Computed values

harmonic transition-state theory on r2SCAN+rVV10//rev-vdW-DF2 gives the dissociation of adsorbed BO into adsorbed B and adsorbed O on the Si-terminated (111) surface of C54 TiSi2 (remark: the same calculation in rev-vdW-DF2 missed its lab check on barriers; the surface itself rearranges) a log10(k_1/s⁻¹), forward step, T = 200 °C of 0.4, a log10(k_1/s⁻¹), forward step, T = 300 °C of 2.3, a log10(k_1/s⁻¹), forward step, T = 400 °C of 3.7 and a log10 of the reverse rate constant in s⁻¹ at 300 °C, per site at unit coverages of -0.1.